We ran ωB97X-D3(BJ) on the gas-phase ligand exchange ReF6 + AlH(CH3)2 → ReHF5 + Al(CH3)2F and found that its transition-state entropy at 298 K and 1 bar (relative to the separated reactants, doublet path, step 2 of 2) is -170.8 J/(mol K) and its zero-point contribution to the transition-state enthalpy (relative to the separated reactants, doublet path, step 2 of 2) is 15.0 kJ/mol.
We ran ωB97X-D3(BJ) on Rh(acac)(cod) + SiHCl3 → Rh(SiCl3)(cod) + Hacac (gas phase) (Hacac: acetylacetone (enol), acac: acetylacetonate, cod: 1,5-cyclooctadiene) and found that its molar entropy of the transition structure for elementary step 1 of 2 on the singlet PES relative to the separated reactants (298 K, 1 bar) is -189.4 J/(mol K) and its ZPE contribution to ΔH‡ referenced to infinitely separated reactants (singlet channel, step 1 of 2) is 3.6 kJ mol⁻¹.
When the gas-phase ligand exchange SiH2(OCH3)2 + SiH4 → SiH3OCH3 + SiH3OCH3 is calculated with ωB97X-D3(BJ), the ΔS‡ at 298 K and 1 bar, singlet, vs. separated reactants is -155.2 J/(mol K) and the ZPE contribution to the activation enthalpy ΔH‡ relative to separated reactants, singlet path is 9.8 kJ mol⁻¹.
When the gas-phase oxidative addition Mo(EtCp)2 + SiH4 → MoH(EtCp)2(SiH3) is calculated with ωB97X-D3(BJ), the transition-state entropy at 298 K and 1 bar (relative to the separated reactants, triplet path) is -159.8 J/(mol K) and the zero-point contribution to the transition-state enthalpy (relative to the separated reactants, triplet path) is 7.0 kJ/mol.